Calculated properties

| Compound | Symmetry | Case | Theory | Remark | Result |
|---|---|---|---|---|---|
| orthorhombic Cd5 S2 Se2 Te1 | #44 | - | PBEsol | - | compression modulus 53 GPa |
| TaAu5 | C2/m | +1.5% biaxial strain in the (001) plane | CHGNet 0.3.0 (machine-learned potential) | doubtful: it relaxed to a cell whose proportions differ from the given one's by over 8% | V/N 18.4 Å^3/atom |
| MgCdS2 | P3m1 | -3% uniaxial strain along [1-100] | BEEF-vdW | - | energy difference ΔE with respect to the unstrained lattice 3.667 meV per atom; uniaxial stress σ (positive in tension) -1.460 GPa |
| Rb2SnZn2Te4 | C2/m | - | PBEsol | doubtful | static relative permittivity 20.1 |
| orthorhombic Cu1 La3 Ni1 | #63 | - | r2SCAN | - | formation energy from the elements -0.11 eV per atom |
| 2H-TaS2 | P63/mmc | -1.5% uniaxial strain along [1-100] | rev-vdW-DF2 | - | lowest optical phonon frequency at Γ (imaginary shown as negative) 26.83 cm^-1 |
| trigonal C6 Hf1 Sn2 Ti3 | #156 | - | r2SCAN | doubtful | electron effective mass m* 1.04 mₑ |
| TaNbC2 | P-6m2 | - | LDA | - | D(E) averaged from about 0.2 eV below to about 0.2 eV above E_F 0.418 states/eV per atom; mean Fermi speed 6.383 10⁵ m/s |
| tetragonal Be1 S2 Zn1 | #115 | +3% uniaxial deformation along [001] | optB88-vdW | - | V/N 17.3 Å^3/atom |
| orthorhombic In1 N4 Sc3 | #47 | -1.2% (010) biaxial strain | HSE06 | - | calculated band gap 1.82 eV |
| cubic rhodium silicide (RhSi) | #198 | constrained to the CoSi lattice | PBEsol | - | calculated band gap 0.00 eV |
| monoclinic Ca2 O8 Pb3 | #12 | at 15 gigapascals | r2SCAN | - | first-shell Ca bond distance (max.) 2.407 Å; relative volume change -10.89 % |
| HgCd3SSe3 | Cm | - | PBEsol | - | Voigt–Reuss–Hill shear modulus 15.59 GPa; E_Hill 42.67 GPa; Γ-point frequency of the computational cell's topmost phonon branch 262.1 cm^-1; Poisson's ratio (Voigt–Reuss–Hill average) 0.368; polycrystalline P-wave velocity 3.495 km s⁻¹; S-wave velocity of the polycrystalline material 1.597 km s⁻¹ |
| rhombohedral Cd1 Hg4 Mg2 S7 | #160 | biaxially strained by +1.5% in the (0001) plane, cell otherwise fixed | PBEsol | without LO-TO splitting | ω_max(Γ) 358 cm^-1 |
| orthorhombic C1 Ge3 Si2 | #44 | +0.5% (001) biaxial strain | PBEsol | - | V/N 17.9 Å^3/atom |
| tetragonal Ag2 Al3 | #139 | constrained to the Ru2Al3 lattice | r2SCAN+SOC | - | D(E) averaged from about 0.2 eV below to about 0.2 eV above E_F 0.378 states/eV per atom |
| tetragonal Ru3 Sc1 Ta2 | #123 | constrained to the LaTa2Ru3 lattice | r2SCAN | - | (ρλ)_c 8.979 10⁻¹⁶ Ω m² |
| orthorhombic Cs1 F5 Ga1 Rb1 | #47 | - | r2SCAN+D4 | without LO-TO splitting | ω_max(Γ) 515 cm^-1 |
| cubic Ag1 Li1 Pt1 Sb1 | #216 | - | r2SCAN | - | V/N 17.1 Å^3/atom |
| hexagonal N3 Nb1 Ti1 Zr1 | #182 | - | PBEsol | - | elastic stiffness constant C33 593.1 GPa; elastic stiffness constant C44 148.5 GPa; Poisson's ratio (Voigt–Reuss–Hill average) 0.264; polycrystalline P-wave velocity 8.323 km s⁻¹; S-wave velocity of the polycrystalline material 4.713 km s⁻¹; Debye temperature from elastic constants 704.4 K |
| orthorhombic C2 Ta2 Ti1 | #71 | - | PBEsol | - | V/N 12.5 Å^3/atom |
| tetragonal Ru3 W5 | #123 | - | LDA | - | D(E) averaged from about 0.2 eV below to about 0.2 eV above E_F 1.344 states/eV per atom |
| Mg4Se7O | R3 | - | PBEsol | - | formation energy from the elements -0.93 eV per atom |
| orthorhombic Mg2 Pb2 S3 Se1 | #25 | - | PET-MAD-S 1.6 (machine-learned potential) | without LO-TO splitting | ω_max(Γ) 356 cm^-1 |
| tetragonal Al1 As4 B1 Ga1 In1 | #82 | constrained to the InGaAlBP4 lattice | PBEsol | doubtful | ⟨ε_∞⟩ 12.07; isotropically averaged refractive index n(λ → ∞) 3.474 |
| tetragonal Ca1 Ga1 Rh1 | #129 | - | HSE06 | - | V/N 21.4 Å^3/atom |
| Ag3VS2Te2 | Cmm2 | - | SCAN | doubtful: it includes the strain energy of another functional's geometry | formation energy from the elements -0.33 eV per atom |
| spinel cadmium aluminate | #227 | +3% shear deformation between [110] and [001] | HSE06 | - | calculated min. direct gap 4.342 eV |
| cubic Nb1 W4 Zr1 | #216 | - | HISS | - | D(E) averaged from about 0.2 eV below to about 0.2 eV above E_F 0.339 states/eV per atom |
| 1T-NbSe2 | P-3m1 | - | GFN1-xTB (tight binding) | - | D(E) averaged from about 0.2 eV below to about 0.2 eV above E_F 1.213 states/eV per atom; mean Fermi speed 2.046 10⁵ m/s |
| orthorhombic Eu1 F1 Mn1 Sb1 | #59 | - | PBEsol | without LO-TO splitting | ω_max(Γ) 266 cm^-1 |
| orthorhombic Co1 Mo3 | #71 | +0.5% uniaxial deformation along [001] | HISS | - | magnetization M 0.58 μ_B/atom |